DFT results

Hf₂SSe₂Te in P3m1, no. 156 by r2SCAN+SOC => DOS near E_F (about ±0.2 eV) 0.146 states/eV per atom
La2PdIrGa4 in Amm2 by HSE12+SOC => DOS near E_F (about ±0.2 eV) 0.403 states/eV per atom
BaSiZn₃ in I4mm, no. 107 by DFT-r2SCAN => DOS near E_F (about ±0.2 eV) 0.377 states/eV per atom, intraband plasma frequency ω_p (isotropic average) 5.028 eV, in-plane Drude plasma frequency 5.146 eV, ħω_p,c 4.783 eV, direction-averaged ρλ 14.78 10⁻¹⁶ Ω m², in-plane ρλ product 13.58 10⁻¹⁶ Ω m²
CaNi3Al2 in P6/mmm, at 2 GPa by DFT-r2SCAN (remark: doubtful) => DOS near E_F (about ±0.2 eV) 0.375 states/eV per atom
Y4In3GaSe2 in Pm, +2.4% uniaxial strain along [010] by r2SCAN+SOC => DOS near E_F (about ±0.2 eV) 0.214 states/eV per atom, strain energy 4.459 meV per atom, uniaxial tensile stress (negative in compression) 2.412 GPa
MgSnTe2 in R-3m, at 2 GPa by DFT-HSE06 => DOS near E_F (about ±0.2 eV) 0.016 states/eV per atom
LaSr in P3̄m1, no. 164, lattice parameters set to CaLa values by DFT-r2SCAN => DOS near E_F (about ±0.2 eV) 1.165 states/eV per atom, intraband plasma frequency ω_p (isotropic average) 2.388 eV, in-plane Drude plasma frequency 2.358 eV, ħω_p,c 2.447 eV, direction-averaged ρλ 29.30 10⁻¹⁶ Ω m², in-plane ρλ product 28.80 10⁻¹⁶ Ω m²
ScAlSi in I41md by r2SCAN+SOC => DOS near E_F (about ±0.2 eV) 0.176 states/eV per atom
B2 ruthenium monoaluminide in Pm3̄m, no. 221 by vdW-DF-cx => DOS near E_F (about ±0.2 eV) 0.784 states/eV per atom, avg. Fermi velocity v_F 5.631 10⁵ m/s, intraband plasma frequency ω_p (isotropic average) 7.845 eV, direction-averaged ρλ 5.545 10⁻¹⁶ Ω m²
LuO₆Sr₂W in C2/m, no. 12 by DFT-HSE06 => DOS near E_F (about ±0.2 eV) 0.300 states/eV per atom
MoS₄Ti in R3m, no. 160 by HSE06+D3(BJ) => DOS near E_F (about ±0.2 eV) 0.153 states/eV per atom, Voigt–Reuss–Hill shear modulus 42.18 GPa, Young's modulus E in the Hill approximation 103.7 GPa, C11 219.0 GPa, C12 66.61 GPa, C13 13.10 GPa
Ag₂Al₂Ga in P3̄m1, no. 164, lattice parameters set to Pd₂GaAl₂ values by DFT-PBEsol => DOS near E_F (about ±0.2 eV) 0.295 states/eV per atom, intraband plasma frequency ω_p (isotropic average) 6.663 eV, in-plane Drude plasma frequency 7.083 eV, ħω_p,c 5.732 eV, direction-averaged ρλ 11.48 10⁻¹⁶ Ω m², in-plane ρλ product 10.43 10⁻¹⁶ Ω m²